First-principles data

ωB97X-D3(BJ) gives gaseous VCl3(NHMe)⁻ (triplet, anion of: trichloro(methylamido)vanadium) a shortest V-Cl distance (center to ligand) of 2.276 Å, a longest V-Cl distance (center to ligand) of 2.290 Å, a V-N distance of 1.854 Å, a smallest Cl-V-Cl angle of 110 degrees, a largest Cl-V-Cl angle of 112 degrees and a smallest Cl-V-N angle of 101 degrees.
PBEsol + Boltzmann transport with a constant mean free path predicts that cementite-type Pd3P (r²SCAN meta-GGA geometry, axes labelled b, a, c from longest to shortest) (remark: not checked against measurements) has a transverse orbital magnetoresistance Δρ/ρ (averaged over three axes, with field times mean free path at 100 T nm) of 2.1 %, a transverse orbital magnetoresistance Δρ/ρ (averaged over three axes, with field times mean free path at 1000 T nm) of 48 %, a longitudinal orbital magnetoresistance Δρ/ρ (averaged over three axes, with field times mean free path at 100 T nm) of 1.1 % and a longitudinal orbital magnetoresistance Δρ/ρ (averaged over three axes, with field times mean free path at 1000 T nm) of 21 %.
r2SCAN-D4//PBE0-D3(BJ) gives the gas-phase reaction Pb(OH)4 → Pb(OH)3 + OH (remark: not checked against measurements) a bond dissociation enthalpy at 298 K of 222.3 kJ/mol.
HSE06-D3(BJ)//r2SCAN+rVV10 predicts that the reaction [CH3O3S]* + HfCp(NMe2)3 → NMe2* + [CH3O3S]Hf(C5H5)(NMe2)2 (HfCp(NMe2)3 = (cyclopentadienyl)tris(dimethylamido)hafnium) at a full inhibitor layer of methanesulfonic acid (bound by MeSO3H + NH2* → CH3SO3* + NH3; 3.4 per nm²) on amorphous Si3N4, surface groups: 4.3 NH2/nm² + 4.3 NH/nm² (simulation cell cross-section 1.16 nm²) (remark: not checked against measurements; from a constrained structure, not a true saddle; its edge-sharing tetrahedra may be unusually reactive; one patch of a glass that a learned potential made; the slab has a lower form) has a transition-state energy (relative to the separated reactants) of 3.34 eV and an activation barrier (from the adsorbed state) of 4.21 eV.
r²SCAN gives a C vacancy near the SiO2/4H-SiC interface, with SiO2 on both polar faces (4H-SiC(0001)/SiO2, Si face, interface 1, 3.8 Å inside the SiC, site coordination 4 Si) (remark: one site in one model; the same calculation in HSE06 missed its lab check) an effective correlation energy U (charge +1) of 0.34 eV, an effective correlation energy U (charge 0) of 0.77 eV and an effective correlation energy U (charge -1) of 0.12 eV.
r2SCAN with semicore states predicts that a Zn atom (bonded to 4 O at 1.91 to 2.14 Å) in amorphous In-Ga-Zn oxide (In:Ga:Zn = 1:2:1) (defect-free, quenched sample 4) (remark: such values missed their lab check; a learned potential made the glass; the sign means little, as η is near 1) has a quadrupole coupling C_Q of ⁶⁷Zn of -23.6 MHz.
r²SCAN predicts that an In atom (with a share of the trapped electrons; neighbours O at 2.11, 2.16, 2.24, 2.25 and 2.28 Å; nearest metal In at 2.91 Å; 2.39 Å from the defect) at an O vacancy holding one H (charge -1; as H on metal; the missing O was bonded to 3 In and 1 Ga; nearest metals In at 2.0 Å, Ga at 2.1 Å, In at 2.2 Å, In at 2.4 Å and Ga at 3.2 Å) in amorphous indium-gallium oxide (1:1 In:Ga) (remark: a learned potential made the glass; it may ionize in a larger cell; metals trap two of the electrons, and in HSE06 such forms are almost never as stable as charge +1) has a gain of s electrons in the atom's sphere (relative to the same atom without the defect) of 0.07.
PBE0-D3(BJ)//ωB97X-D3(BJ) predicts that the gas-phase ion-pair formation e⁻ + TiF4 → TiF3⁺ + F⁻ + e⁻ (remark: not checked against measurements) has a thermochemical threshold energy at 0 K of 11.74 eV.
r2SCAN+rVV10//rev-vdW-DF2 predicts that the reaction Ni(tmeda)Cl2* + BH2* → Ni(tmeda)Cl* + BH2Cl* on Ni(111) (tmeda: tetramethylethylenediamine) (remark: the same calculation in rev-vdW-DF2 missed its lab check; the path may rise further; the barrier may be far too high, as the path may not begin at the reactant's lowest pose; only an estimate, as no saddle converged) has an activation barrier from the separately adsorbed reactants of 0.28 eV.
HSE predicts that a N_i center in InGaZnO4 in P2/m, no. 10 (Ga and Zn ordered in rows, charge +2, spin 1/2, about Cs symmetry, nucleus: Zn with 3 O at 1.94 to 1.96 Å, 2.99 Å from the atom with the most spin, mean of 2 alike) (remark: the isotropic part lacks core polarization) has an isotropic ⁶⁷Zn hyperfine coupling a of 5.64 MHz and an axial ⁶⁷Zn hyperfine coupling b (A∥ = a + 2b) of 0.51 MHz.
r2SCAN+rVV10 predicts that one Rh atom on free-standing pristine monolayer 1H-MoS2, at 2% biaxial tension (at the transition state for passing through) has a deformation energy of the sheet of 6.20 eV.
LAK gives MoPt2-type VNi2 (remark: not checked against measurements) a ballistic conductance per area (across the (001) plane) of 0.572 ×10¹⁵ S/m², a ballistic conductance per area (across the (100) plane) of 1.50 ×10¹⁵ S/m², a ballistic conductance per area (across the (010) plane) of 1.11 ×10¹⁵ S/m², a ballistic conductance per area (across the (110) plane) of 1.35 ×10¹⁵ S/m², a ballistic conductance per area (across the (101) plane) of 1.43 ×10¹⁵ S/m² and a ballistic conductance per area (across the (011) plane) of 1.02 ×10¹⁵ S/m².